DFT results

Crystal & Symmetry & Functional & Main component V$_{zz}$ of the EFG tensor at Ag [×10²¹ V/m²] & Electric field gradient asymmetry η at the silver nucleus & Main component V$_{zz}$ of the EFG tensor at O [×10²¹ V/m²] & Electric field gradient asymmetry η at the oxygen nucleus & O quadrupolar coupling constant C$_{Q}$ (absolute value) [MHz] & Highest-frequency O NQR line [MHz] \\
\hline
Ag2(O2)F3 & P-1 & r2SCAN & -6.68 & 0.51 & 15.4 & 0.11 & 9.52 & 2.85 \\